Computed values

compound, symmetry, system, method, result
ZrFeIrIn, F-43m, -, r²SCAN, states at Fermi level with spin-orbit coupling 0.37 per eV per atom
IrTe6Cl3, R-3c, -, r²SCAN+rVV10, field gradient Vzz (Ir) -3.63 ×10²¹ V/m²; field gradient's asymmetry (Ir) 0.00; quadrupole coupling size (Ir) 71.7 MHz; highest NQR line (Ir) 35.9 MHz
TbAuSn, P6_3mc, recoil-free γ-ray resonance absorption by gold-197, r²SCAN, quadrupole splitting (Au) 0.40 mm/s; field gradient Vzz (Au) 3.77 ×10²¹ V/m²; field gradient's asymmetry (Au) 0.00
BaIr4In6, I-42m, recoil-free γ-ray resonance absorption by iridium-193, r²SCAN, quadrupole splitting (Ir) 3.06 mm/s; field gradient Vzz (Ir) 19.4 ×10²¹ V/m²; field gradient's asymmetry (Ir) 0.38
YSc2Ir, Cmcm, -, r²SCAN, field gradient Vzz (Ir) -21.3 ×10²¹ V/m²; field gradient's asymmetry (Ir) 0.98; quadrupole coupling size (Ir) 420 MHz; highest NQR line (Ir) 242 MHz
amorphous Se0.61Te0.28As0.11, -, -, r²SCAN with HSE06's shift, computed Tauc gap 1.114 eV; refractive index at 1550 nm 3.165
CaIrGa3, I4mm, recoil-free γ-ray resonance absorption by iridium-193, r²SCAN, quadrupole splitting (Ir) -0.33 mm/s; field gradient Vzz (Ir) -2.12 ×10²¹ V/m²; field gradient's asymmetry (Ir) 0.00
LiLa4CuO8, Cmmm, holes, HSE06 + SOC, Seebeck coefficient at 900 K (doping 1e+18 per cm³) 794 μV/K; Seebeck coefficient at 900 K (doping 1e+19 per cm³) 596 μV/K; Seebeck coefficient at 900 K (doping 1e+20 per cm³) 398 μV/K; Seebeck coefficient at 900 K (doping 1e+21 per cm³) 204 μV/K
Cu2SnO3, Imm2, valence-band holes, HSE06 + SOC, Seebeck coefficient at 900 K (doping 1e+18 per cm³) -26 μV/K; Seebeck coefficient at 900 K (doping 1e+19 per cm³) -25 μV/K; Seebeck coefficient at 900 K (doping 1e+20 per cm³) -10 μV/K; Seebeck coefficient at 900 K (doping 1e+21 per cm³) 75 μV/K
V4AuC3, P6_3/mmc, recoil-free γ-ray resonance absorption by gold-197, r²SCAN, quadrupole splitting (Au) -1.73 mm/s; field gradient Vzz (Au) -16.3 ×10²¹ V/m²; field gradient's asymmetry (Au) 0.00
Cu2HgGeSe2S2, C2, -, r²SCAN, rms displacement along one axis at 0 K (Cu) 0.054 Å; rms displacement along one axis at 0 K (Hg) 0.044 Å; rms displacement along one axis at 0 K (Ge) 0.041 Å; rms displacement along one axis at 0 K (Se) 0.043 Å; rms displacement along one axis at 0 K (S) 0.051 Å
CaBi2IrO8, Cmmm, -, r²SCAN, field gradient Vzz (Ir) -14.9 ×10²¹ V/m²; field gradient's asymmetry (Ir) 0.05; quadrupole coupling size (Ir) 293 MHz; highest NQR line (Ir) 147 MHz